| formula | case | functional | remark | result |
|---|---|---|---|---|
| bond scission in TiCl<sub>4</sub>* yielding TiCl<sub>3</sub>* + Cl* on TiSi<sub>2</sub>(111) (Strukturbericht C54, Si-terminated, 8.8 preadsorbed Si* per nm²) | A = 1.36 nm² | rev-vdW-DF2 | - | stretched Ti-Cl bond length in the TS geometry (bond breaking) 2.58 Å; imaginary frequency of the transition state (magnitude, rigid slab) 41 cm-1; total net Bader charge of the adsorbed species in the TS geometry -0.43 e; ZPE correction to E<sub>a</sub>,fwd -0.01 eV |
| the reaction AlH(CH3)2* + TiCl4* → AlH(CH3)2Cl* + TiCl3* on Al-terminated γ-TiAl(110) | - | rev-vdW-DF2 | - | stretched Ti-Cl bond length in the TS geometry (bond breaking) 3.26 Å; forming Al-Cl bond distance at the TS 2.54 Å; imaginary frequency of the transition state (magnitude, rigid slab) 81 cm-1; total net Bader charge of the adsorbed species in the TS geometry -2.01 e; ZPE correction to E<sub>a</sub>,fwd 0.01 eV |
| TiCl<sub>3</sub>_ads → TiCl<sub>2</sub>_ads + Cl_ads on aluminum-terminated Al<sub>3</sub>Ti(110) | - | rev-vdW-DF2 | - | stretched Ti-Cl bond length in the TS geometry (bond breaking) 3.31 Å; imaginary frequency of the transition state (magnitude, rigid slab) 66 cm-1; total net Bader charge of the adsorbed species in the TS geometry -1.30 e; ZPE correction to E<sub>a</sub>,fwd -0.01 eV |
| TiCl<sub>2</sub>(ads) → TiCl(ads) + Cl(ads) on TiN(100) with mixed N/Ti termination | - | rev-vdW-DF2 | the saddle has no imaginary mode on a rigid slab | stretched Ti-Cl bond length in the TS geometry (bond breaking) 4.03 Å; total net Bader charge of the adsorbed species in the TS geometry -0.36 e; ZPE correction to E<sub>a</sub>,fwd -0.02 eV |